Computed values

O4 Ti1 Zn2 (P4$_{3}$22, tetragonal), +1.5% (001) biaxial strain, out-of-plane dimension fixed by PET-OMat-S (machine-learned potential) => E$_{strained}$ − E$_{unstrained}$ 5.253 meV/atom, average of the two in-plane principal stresses (tension taken as positive) 4.829 GPa
LaPdCuCd (R3m) by LDA+SOC => density of electronic states g(E) within roughly 0.2 eV on either side of the Fermi level 0.576 states/eV per atom, average v$_{F}$ 4.934 10⁵ m/s
Au2 Ca1 S4 Si1 (I222, orthorhombic), cell parameters taken from SrAu$_{2}$SiS$_{4}$ by DFT-HSE06 => avg. NN distance r$_{NN}$ 2.293 Å, average Ca-site bond length (4 nearest neighbors) 2.928 Å
Co4 Sb1 Sc5 (P4/mmm, tetragonal) by SevenNet-l3i5 (machine-learned potential) => V/N 17.1 Å3/atom